bare amorphous InGaZnO4, surface O atom (bonded to Ga and 2 In; 2.9 Å below the adsorbate-free surface's top heavy atom) beside reacted (3-dimethylaminopropyl)dimethylindium (split into C6H15InN (on O) and CH3 (on In)), coverage 0.86 per nm² / r²SCAN+rVV10 (remark: one small patch, and a learned potential made the glass; other products may be lower) / d(O–Ga): 1.85 Å / distance from O to its nearest bonded In neighbour: 2.08 Å / length of the longest oxygen–indium bond: 2.38 Å